DFT results

compound	symmetry	system	functional	remark	result	experiment
TiAl2	Cmmm, no. 65	+1.2% strain applied along the [100] axis	PET-OMat-S (machine-learned potential)	-	strain energy per atom 1.053 meV per atom; uniaxial tensile stress (negative in compression) 1.732 GPa	-
Zn2HfSnO6	R3, no. 146	pressure: 4 GPa	GLLB-SC	doubtful	hole effective mass (harmonic mean over directions) 4.320 m_e	-
MgAg2Al	Fm-3m	-	r²SCAN	-	mean density of states in a window of roughly ±0.2 eV centred on EF 0.196 states/eV per atom; mean Fermi speed 13.75 10⁵ m/s	-
GaAlP2	P3m1, no. 156	-3% strain along the [11-20] axis, no transverse cell relaxation	r²SCAN	-	lowest optical phonon frequency at Γ (imaginary shown as negative) 93.29 1/cm; mean electronic dielectric constant ε∞ 8.280; orientationally averaged refractive index in the long-wavelength limit 2.877	-
NaCu3O2	R-3m, no. 166	-	PBE	-	theoretical band gap Eg 1.17 eV	-
Zr2GeSiO8	I-4, no. 82	-1.2% strain applied along the [001] axis	MACE-MPA-0 (machine-learned potential)	-	strain energy per atom 1.057 meV per atom; uniaxial tensile stress (negative in compression) -2.687 GPa	-
bismuth(III) chloride	-	2D form, uniaxial strain εyy = -0.8%, y in-plane and ⊥ shortest lattice vector	r2SCAN+SOC	-	conduction band minimum below the vacuum level 5.04 eV	-
Al3PAs2	I-4m2, no. 119	-	GW (G0W0@PBE)	-	theoretical band gap Eg 2.07 eV	-
TiIn	Pm-3m, no. 221	-	PBEsol	-	ρ 7.273 g/cm^3; mean nearest-neighbor separation 2.889 Å; length of lattice vector a 3.336 Å; mean Ti-site bond distance (CN = 8) 2.889 Å	-
diantimony trisulfide	C2/m, no. 12	-	r2SCANh	-	theoretical band gap Eg 1.83 eV	Sb2S3 (orthorhombic, Pnma): band gap 1.7 eV (300 K)
SnPb4SeTe4	R3m, no. 160	-	PET-OMAD-S (machine-learned potential)	-	modulus of rigidity (Hill average) 20.70 GPa; E_VRH 53.10 GPa; Poisson's ratio (Voigt–Reuss–Hill average) 0.283; longitudinal sound speed in the polycrystalline material 2.923 km/s; polycrystalline transverse sound velocity 1.609 km/s; Debye temperature from elastic constants 168.3 K	-
SnO2	-	sheet	PET-OMAD-S (machine-learned potential)	-	mean in-plane stiffness (2D Young's modulus) 119.8 N/m	-
La2NiO4	I4/mmm	-	PBEsol	-	mean density of states in a window of roughly ±0.2 eV centred on EF 0.468 states/eV per atom; spin polarization near the Fermi level -68.60 %; largest single-site spin moment (m_max) 0.592 μB	La2NiO4 (phase not stated): ordered moment 1.68 μB (for Ni, neutron diffraction)
Ag5Ti2F13	C2/m, no. 12	+1.5% (001) biaxial strain	RPBE	doubtful	hole effective mass (harmonic mean over directions) 4.956 m_e	-
Na2Zn	I4/mcm, no. 140	-	PBE	-	ρ 2.248 g/cm^3; mean nearest-neighbor separation 3.050 Å; length of lattice vector a 7.743 Å; lattice constant c 5.486 Å; mean Zn-site bond distance (CN = 10) 3.111 Å	-
CdZn2O3	Cm, no. 8	+2.4% (001) biaxial strain	PBEsol	-	length of lattice vector a 17.77 Å; unit-cell parameter b 3.394 Å; lattice constant c 5.736 Å; ρ 5.951 g/cm^3; mean nearest-neighbor separation 2.013 Å; smallest first-neighbour distance of oxygen 1.943 Å	-
ScBi2FeO6	R3, no. 146	-	PBE	doubtful: it includes the strain energy of another functional's geometry	formation energy per atom -1.76 eV/atom	-
MnFe2	Cmme, no. 67	+1.6% (100) biaxial strain	PBEsol	-	volume per atom 10.9 A^3/atom	-
HfTaV4	R-3m, no. 166	-1.5% (11-20) biaxial strain	PBE	-	strain energy per atom 1.977 meV per atom; half-trace of the in-plane stress tensor (compression negative) -1.622 GPa	-
Nb2Co3Ag	R-3m, no. 166	-	MS2	doubtful: it includes the strain energy of another functional's geometry	formation energy per atom 0.06 eV/atom	-
MnZrO3	R3c, no. 161	-	rigid-ion Morse (force field)	-	lowest optical phonon frequency at Γ (imaginary shown as negative) 139.1 1/cm	-
CdHgZnTe3	P3m1, no. 156	-1.2% (0001) biaxial strain	PBEsol	-	length of lattice vector a 4.440 Å; lattice constant c 11.13 Å; ρ 6.654 g/cm^3; mean nearest-neighbor separation 2.709 Å; smallest first-neighbour distance of zinc 2.624 Å; distance from zinc to the furthest atom in its first coordination sphere 2.682 Å	-
LuCo2SnGe	I4mm, no. 107	-	PET-OMat-S (machine-learned potential)	-	volume per atom 17.3 A^3/atom	-
Sr4Co6O13	Fmm2	-	r²SCAN	-	theoretical k-mesh bandgap (can be wider than the actual bandgap, values under 0.1 eV given as 0) 0.53 eV	-